Simulation summary

r²SCAN run on wurtzite zinc oxide (P63mc, No. 186), vacancy–Li complex (Va_O–Li_Zn), charge-state-specific ground-state geometry (remark: not checked against measurements) finished: lowest principal value of the force dipole tensor at defect charge q = -1, Fermi level at the top of the valence band (positive when it dilates the crystal) = -12.2 eV, intermediate principal component of the defect elastic dipole in charge state -1, Fermi energy at the valence-band maximum, positive for a defect that expands the host = -11.9 eV, P_max(q = -1, EF = E_VBM), largest eigenvalue of the elastic dipole tensor (positive = expansion) = -7.8 eV